Simulation summary

HSE06-D3(BJ)//r²SCAN+rVV10 gives the reaction N-H* + Ti(NMe2)4 → N-Ti(NMe2)3* + HNMe2 (first ligand exchange) on (10-10)-oriented AlN functionalized with a single NH₂ at every surface Al site and a single H at every surface N site (0.93 nm² supercell) (remark: r2SCAN+rVV10 missed its lab check on barriers; other bonds change too) an E_act (adsorbed reactants → TS) of 0.61 eV, a TS energy relative to isolated reactants of -0.36 eV and an E_a,rev from an intermediate of 0.31 eV.